First-principles data

formula  symmetry  theory  remark  formation energy per atom [eV per atom]
Cs2K2BeAs2  R-3m  DFT (PBEsol)  -  -0.39
BaSrI4  R-3m  DFT-LDA  doubtful: it includes the strain energy of another functional's geometry  -2.07
InGa5As6  P3m1  HSE06 hybrid DFT  -  -0.43
tetragonal GaLiMg2S4  I-42m  DFT-LDA  -  -1.35
ScZr2Al  P4/mmm  vdW-DF-cx  doubtful: it includes the strain energy of another functional's geometry  -0.29
tetragonal C4MoNbTi2  P4mm  r2SCAN meta-GGA  -  -0.71
Lu2PbCl2  R-3m  rVV10  -  -1.32
orthorhombic AlMo2  Cmcm  DFT (PBEsol)  -  -0.10
tetragonal Cu3Ti  P4/mmm  r2SCAN meta-GGA  doubtful  0.12
monoclinic CdS3TeZn3  Cm  r2SCAN+rVV10  doubtful: it includes the strain energy of another functional's geometry  -0.75
Ca2La4Sn2ON  I4/mmm  r2SCAN meta-GGA  -  -1.42
rhombohedral La2O6PdZn  R-3  MACE-MPA-0+D3(BJ) (machine-learned potential)  -  -2.38
tetragonal Ag2AuSc  I4/mmm  DFT (PBEsol)  -  -0.41
tetragonal Be2CuInTe4  I-42m  GAM  doubtful: it includes the strain energy of another functional's geometry  0.06
tetragonal BaLi2Te2  I4/mmm  PBEsol+D3(BJ)  -  -1.33
tetragonal AgAsIn2S2  I-4m2  r2SCAN+rVV10  -  -0.50